[PBEsol] Al substituting for Ta at the (11-22) twin boundary in WC-type TaN, one solute atom per 0.84 nm² (remark: not checked against measurements; the solute relaxes over 1 Å off that site): E_seg at the most stable segregation site, relative to a substitutional site in bulk TaN (negative if bound) = -1.34 eV